{"compound": "bare W(110)", "system": "reaction MoOF4 → MoF4* + O* at a full inhibitor layer of acetic acid (bound by AcOH → C2H3O2* + ½ H2; 7.4 per nm²), 1.48 nm² cell", "method": "rev-vdW-DF2//r²SCAN+rVV10", "remark": "not checked against measurements; the inhibitors move aside, over an unknown barrier", "reaction energy (from the separated reactants to the adsorbed products) [eV]": -0.52}
{"compound": "a-SiBCN containing 8 at.% H (Si₂₈B₂₄N₅₄C₈H₁₀ cell)", "system": "reaction B-C + NH3 → B-NH2 + H-C of one molecule with one B-C bond, at one 1.64 Å bond picked for a low transition state and for a low product, with the attacked B bonded to 1 N and 2 C, and the leaving C to 2 B and 2 Si at angles of 91°, 117° and 121° to the bond", "method": "r²SCAN+rVV10", "remark": "barely checked against measurements; the glass is a bond-switching model; this glass's gap and easiest reactions may be those of defects; probably about 0.2 eV too low, to judge by coupled cluster on molecules", "transition-state energy (relative to the free gas and the empty glass) [eV]": -0.25, "activation barrier (from the molecule's lowest state beside the bond) [eV]": 1.08}
{"compound": "Si(100)-(2×1) slab with one NH₂ at the same end of every dimer in a row and one H at the opposite end", "system": "surface N atom (bonded to 2 H and Si, and to Hf of the adsorbate; level with the adsorbate-free surface's top heavy atom; one of 2 alike) beside intact adsorbed HfCl4, surface coverage 0.85 nm⁻²", "method": "r²SCAN ΔSCF on r²SCAN+rVV10 geometries", "remark": "its lab check passed, but had no case like this", "core-level N 1s binding energy (from the vacuum level of the adsorbate-free surface, calibrated to one measured line) [eV]": 403.08}
{"compound": "4H-SiC", "space_group": "P63mc", "system": "C on Si's site next to interstitial O, 4H polytype, charge 0, on the Si site with 4 C at 1.88 to 1.89 Å and the C site with 4 Si at 1.88 to 1.90 Å, atom: Si with 1 O at 1.61 Å and 3 C at 1.84 to 1.85 Å, 1.6 Å from the defect", "method": "HSE06 ΔSCF on r²SCAN geometries", "remark": "such values missed their lab check; the frozen core may make Si's shifts 10 to 20% too large", "core-level Si 2p binding-energy shift (relative to the same site in the perfect crystal) [eV]": 0.24, "core-level Si 2p binding-energy shift (relative to the mean over Si's sites in the perfect crystal) [eV]": 0.26}
{"compound": "F-terminated Si₀.₅Ge₀.₅(100)-(2×1) surface with one F per dimer atom", "system": "etch step (*Ge)2SiF2 + HF(g) → (*Ge)SiF3 + *GeH (HF breaking the Si-Ge back bond; once the site has reacted with 1 F2), four-coordinate silicon site, initial bond distances 1.58 and 1.59 Å to fluorine, 2.37 and 2.37 Å to germanium, 1.22 nm² cell", "method": "HSE06-D3(BJ)//r²SCAN+rVV10 with a ωB97M-V cluster correction", "remark": "r2SCAN+rVV10 missed its lab check on barriers; one random arrangement of the alloy", "activation barrier (from the adsorbed state) [eV]": 1.60, "transition-state energy (relative to the separated reactants) [eV]": 1.15, "reverse barrier [eV]": 2.22}
{"compound": "alpha-Al2O3", "space_group": "R-3c", "system": "C on O's site next to N on O's site, charge +2, spin 1/2, about C1 symmetry", "method": "r²SCAN on HSE06 geometries", "net spin on all the Al atoms [electrons]": 0.14, "net spin on all the C atoms [electrons]": 0.55, "net spin on all the N atoms [electrons]": 0.13, "net spin on all the O atoms [electrons]": 0.18}
{"compound": "Ga vacancy near the interface of amorphous Al₂O₃ on amorphous InGaZnO₄", "system": "at a depth of 0.4 Å in amorphous InGaZnO₄ from interface 1", "method": "HISS", "remark": "one site in one model; shallow levels aren't counted; the defect moves or rebonds away from this site; includes a wider rearrangement of the stack", "stable charge with the Fermi level at the VBM of amorphous InGaZnO4 [e]": 3, "stable charge with the Fermi level at the CBM of amorphous InGaZnO4 [e]": -3}
{"compound": "insertion channel of the gas-phase SiF₂ + SiHCl₃ reaction leading to SiHCl₂SiClF₂", "method": "ωB97M-V//ωB97X-D3(BJ)", "Eckart tunneling factor at the highest transition state (100 °C)": 1, "Eckart tunneling factor at the highest transition state (200 °C)": 1, "Eckart tunneling factor at the highest transition state (300 °C)": 1, "Eckart tunneling factor at the highest transition state (400 °C)": 1}
{"compound": "AlHCl2 adsorbed on Al-terminated θ-CuAl2(001)", "method": "detailed balance with unit sticking on RPBE//rev-vdW-DF2", "remark": "the same calculation in rev-vdW-DF2 missed its lab check on binding energies", "log10 of the desorption rate constant in s⁻¹ (200 °C)": 5.2, "log10 of the desorption rate constant in s⁻¹ (300 °C)": 7.1, "log10 of the desorption rate constant in s⁻¹ (400 °C)": 8.5}
{"compound": "amorphous HfO₂ with 6.7 OH/nm²", "system": "reaction [C5H7O2]* + HfCp2Me2 → Me* + [C5H7O2]Hf(C5H5)2Me* (HfCp2Me2 = bis(cyclopentadienyl)dimethylhafnium) at a full inhibitor layer of acetylacetone (enol) (bound by Hacac + OH* → C5H7O2* + H2O; 3.3 per nm²), at a gas pressure of 10 Pa, in a 1.19 nm² simulation cell", "method": "transition-state theory on r²SCAN+rVV10", "remark": "not checked against measurements; a higher saddle may lie on the way; an unconfirmed saddle; one patch of a glass that a learned potential made; with estimated vibrations", "Arrhenius activation energy of the reaction from the adsorbed state (250 °C) [eV]": 1.83, "log10 of the prefactor of the reaction from the adsorbed state in s⁻¹ (250 °C)": 11.3, "log10 of the rate constant of the reaction from the adsorbed state in s⁻¹ (250 °C)": -6.3, "log10 of the forward rate per site in s⁻¹, ignoring the reverse reaction (250 °C)": -14.9}
{"compound": "HfSiO4", "space_group": "I41/amd", "system": "vacancy of Si, net spin 2 μB at charge -2 and 1 μB at charge -3", "method": "DD-r²SCAN", "remark": "one charge is never the lowest (negative U); the spin is unsure; such values missed their lab check", "vertical emission energy if radiative (electron capture at charge -2) [eV]": 3.26, "vertical photoionization energy (electron release from charge -3) [eV]": 6.66, "vertical emission energy if radiative (hole capture at charge -3) [eV]": 1.92, "vertical photoionization energy (hole release from charge -2) [eV]": 5.32}
{"compound": "a-In-Ga-O (cation ratio In:Ga = 3:1)", "system": "O atom (bonded to 4 In; 3.71 Å from the defect) at an O vacancy (charge +2; the missing O was bonded to 4 In; nearest metals In at 2.4 Å, In at 2.5 Å, In at 2.6 Å, In at 3.1 Å and In at 3.2 Å)", "method": "r2SCAN", "remark": "not checked against measurements; a learned potential made the glass; includes a lasting rearrangement of the glass; without the cell's charged background, about 0.2 eV higher per unit of positive charge; with the core hole its sign may differ", "initial-state O 1s binding-energy shift (relative to its element's mean in the defect-free film) [eV]": -0.07, "initial-state O 1s binding-energy shift (relative to the same atom without the defect) [eV]": -0.42}
{"compound": "a-In-Ga-O (cation ratio In:Ga = 1:2)", "system": "O atom (neighbours Ga at 1.84 Å (which has 3 O), Ga at 1.88 Å (4 O), Ga at 2.01 Å (5 O); 3.0 Å from the defect) at an O vacancy (charge +1; the missing O was bonded to 3 Ga; nearest metals Ga at 2.0 Å, Ga at 2.1 Å, Ga at 2.4 Å, Ga at 2.8 Å and Ga at 3.3 Å)", "method": "r2SCAN", "remark": "a learned potential made the glass; this form is never the stable one in HSE06", "net s spin on the atom (in its PAW sphere) [electrons]": 0.005, "net p spin on the atom (in its PAW sphere) [electrons]": 0.039}
{"compound": "F⁻ formation from gaseous AsO₂F by electron-induced ion-pair dissociation, leaving AsO₂⁺", "method": "CCSD(T)//ωB97X-D3(BJ)", "remark": "not checked against measurements", "thermochemical threshold energy at 0 K [eV]": 11.27}
{"compound": "amorphous SiO₂ with 4.1 OH/nm²", "system": "reaction [C2F3O2]* + MoCl5 → Cl* + [C2F3O2]MoCl4 at a full inhibitor layer of CF3COOH (bound by CF3COOH + OH* → C2O2F3* + H2O; 3.4 per nm²), less one molecule per cell,, at a gas pressure of 10 Pa, in a 1.45 nm² simulation cell", "method": "transition-state theory on r²SCAN+rVV10", "remark": "not checked against measurements; one patch of a glass that a learned potential made; the slab has a lower form; with estimated vibrations", "log10 of the prefactor of the reaction from the adsorbed state in s⁻¹ (400 °C)": 11.8, "log10 of the rate constant of the reaction from the adsorbed state in s⁻¹ (400 °C)": -2.5}
{"compound": "bare Mo(110)", "system": "MoO2Br2 adsorbed on a full inhibitor layer of (dimethylamino)trimethylsilane (bound by SiMe3(NMe2) → SiC5H14N* + ½ H2; 2.0 per nm²), 1.54 nm² cell", "method": "transition-state theory on r²SCAN+rVV10", "remark": "not checked against measurements; the inhibitors move aside, over an unknown barrier; with estimated vibrations", "Arrhenius activation energy of molecular desorption (400 °C) [eV]": 4.83, "log10 of the prefactor of molecular desorption in s⁻¹ (400 °C)": 18.2, "log10 of the rate constant of molecular desorption in s⁻¹ (250 °C)": -28.4, "log10 of the rate constant of molecular desorption in s⁻¹ (400 °C)": -18.0, "log10 of the rate constant of molecular desorption in s⁻¹ (550 °C)": -11.4}
{"compound": "Σ13 (001) twist grain boundary in fcc Rh", "method": "r2SCAN", "remark": "not checked against measurements", "work of separation to the crystal's plain, relaxed faces [J/m²]": 4.13, "work of cleaving the perfect crystal on the boundary's planes [J/m²]": 5.32}
{"compound": "Mo2N", "space_group": "I41/amd", "system": "Ta migration by the vacancy mechanism, on Mo's site, paired with a vacancy of Mo", "method": "PBEsol on r²SCAN geometries", "remark": "not checked against measurements; the host's order may not be its lowest; the perfect host can distort, which makes this less sure", "solute-vacancy binding energy (positive if they attract) [eV]": 0.05}
{"compound": "isolated neutral F–Ba atom pair", "system": "most stable electronic state found within the spin-unrestricted approach", "method": "scalar-relativistic r²SCAN", "expectation value of S² (1.1 Å apart)": 0.75, "expectation value of S² (1.2 Å apart)": 0.75, "expectation value of S² (1.3 Å apart)": 0.75, "expectation value of S² (1.4 Å apart)": 0.75, "expectation value of S² (1.5 Å apart)": 0.75, "expectation value of S² (1.6 Å apart)": 0.75}
{"compound": "surface decomposition of Al(CH₃)F* to Al(CH₃)* + F* on the Al termination of RuAl(100)", "method": "harmonic transition-state theory on rev-vdW-DF2", "remark": "this method missed its lab check on barriers", "log10 of the forward rate constant in s⁻¹ (200 °C)": 3.8, "log10 of the forward rate constant in s⁻¹ (300 °C)": 5.3, "log10 of the forward rate constant in s⁻¹ (400 °C)": 6.4, "log10 of the backward rate constant in s⁻¹ (300 °C, per site at unit coverages)": 10.7}
{"compound": "one Sn atom on free-standing monolayer 1H-MoSe2 with one Mo vacancy", "method": "HSE06+rVV10 on r²SCAN+rVV10 geometries", "remark": "not checked against measurements; a trap on the path costs more to leave; leaving the opening costs more", "barrier to pass through the sheet from where it lands [eV]": 0.27}
{"compound": "Cu5 cluster on Cu(100)", "system": "energetically best arrangement flat on the substrate", "method": "r²SCAN+rVV10", "shortest Cu-Cu distance within the cluster [Å]": 2.46, "shortest distance to a surface Cu atom [Å]": 2.37, "net Bader charge on the cluster [e]": -0.10, "net Hirshfeld spin moment on the cluster [μB]": 0.0, "adhesion energy against the free cluster frozen in this shape (positive if bound) [eV]": 11.07}
{"compound": "a-Al₂O₃ with Pt(111) top and bottom electrodes", "system": "Al atom (bonded to 3 O at 1.75 to 1.80 Å and 2 Pt at 2.55 to 2.73 Å; 2.2 Å into the amorphous Al2O3 from the electrode's outer plane) in a stack", "method": "r²SCAN ΔSCF", "remark": "atoms' shifts narrowly missed their lab check; one small model of the interface; the shift's zero is unsure by a few tenths of an eV; the frozen core made Al's shifts 12% off in test molecules", "core-level Al 2p binding-energy shift (relative to the mean line 3 to 5.5 Å from the metal in the amorphous Al2O3) [eV]": -0.67}
{"compound": "(0001)-oriented rhenium with a clean surface", "system": "etch step HF(g) → F (on 3 Re) + H (on 3 Re) (HF breaking its H-F bond), simulation cell with a 1.05 nm² cross-section parallel to the surface", "method": "r²SCAN+rVV10", "Bader charge of the reacting F atom at the transition state [e]": -0.68, "Bader charge of the reacting H atom at the transition state [e]": 0.18}
{"compound": "H₂O on Cl-terminated Ge(111), all top-layer Ge dangling bonds capped by Cl", "system": "molecular adsorption, coverage 0.80 nm⁻²", "method": "rev-vdW-DF2//r²SCAN+rVV10", "remark": "not checked against measurements", "adsorption energy (negative if bound) [eV]": -0.12}
{"compound": "wurtzite-type AlN with Sc substituting 50% of the cations in c-axis-oriented columns", "system": "Al₂₄Sc₂₄N₄₈ cell at its equilibrium lattice parameters", "method": "r²SCAN+rVV10", "mean Bader charge of Al [e]": 2.49, "mean Bader charge of Sc [e]": 1.88, "mean Bader charge of N [e]": -2.19}
{"compound": "the Si vacancy on Si-terminated CuAl2-type Ta2Si(211)", "system": "top atoms shifted to the lowest form found in the cut's own cell", "method": "RPBE + transition-state theory with r²SCAN vibrations", "remark": "the same calculation in r2SCAN missed its lab check on pure metals' adatoms; this form of the face wouldn't be stable in equilibrium", "log10 of the defect's own diffusion coefficient in cm²/s at 300 °C (across [-111])": -21.8, "log10 of the surface mass-transport diffusivity δD in cm³/s at 100 °C (across [-111], stoichiometric crystal)": -46.2, "log10 of the surface mass-transport diffusivity δD in cm³/s at 300 °C (across [-111], stoichiometric crystal)": -33.2, "log10 of the surface mass-transport diffusivity δD in cm³/s at 400 °C (across [-111], stoichiometric crystal)": -29.6}
{"compound": "c-BP", "system": "silicon interstitial", "method": "r²SCAN with HSE06 band edges", "remark": "a lower state may be missing; a further charge may be stable", "highest stable charge [e]": 2, "lowest stable charge [e]": 0.00}
{"compound": "phosphorus substituting for a single silicon atom 0.6 Å beneath the nickel-terminated (100) surface of delta-Ni₂Si", "system": "lattice parameters b < a < c", "method": "RPBE on rescaled rev-vdW-DF2 geometries", "remark": "the same calculation in rev-vdW-DF2 missed its lab check on pure metals", "segregation energy (from the like site 3.5 Å deep, negative if this site is favored) [eV]": -0.79}
{"compound": "interstitial hydrogen near the interface between amorphous Al₂O₃ and the underlying amorphous InGa₃Zn₂O₈", "system": "host a-InGa₃Zn₂O₈, depth from interface 2: 5.5 Å, bonded neighbors: 1 O at q = +1, 2 Ga at q = -1", "method": "HSE06", "remark": "one site in one model; a metastable level; this method missed its lab check", "transition level above valence band of amorphous InGa3Zn2O8 (0/-1) [eV]": 1.56, "transition level below conduction band of amorphous InGa3Zn2O8 (0/-1) [eV]": 1.30, "transition level above valence band of amorphous Al2O3 (0/-1) [eV]": 1.15, "transition level below conduction band of amorphous Al2O3 (0/-1) [eV]": 4.29}
{"compound": "a free-standing (101) film of 6 cation layers cut from tetragonal (P42/nmc) ZrO2", "system": "indexed on a 3.6 × 3.6 × 5.2 Å cell, bare, doped with 1 La for Zr and 1 interstitial H per 45 Å² cell, dopants in the outermost cation layer", "method": "r²SCAN on r²SCAN+rVV10 geometries", "remark": "the same calculation in r2SCAN+rVV10 missed its lab check", "segregation energy from the film's middle (negative if favorable) [eV per La]": -2.450}
{"compound": "gaseous NbH3⁻", "system": "quartet, anion of: niobium trihydride", "method": "r²SCAN-D4//ωB97X-D3(BJ)", "remark": "the doublet is spin-contaminated, so the true gap may differ much", "electronic energy of the doublet relative to the quartet [eV]": 0.46}